Simulation summary

ordered OsSi0.5Ge0.5 [P21]
functional: WC
remark: doubtful: it includes the strain energy of another functional's geometry
mixing enthalpy with respect to P213 OsGe and P213 OsSi: 11.74 meV/atom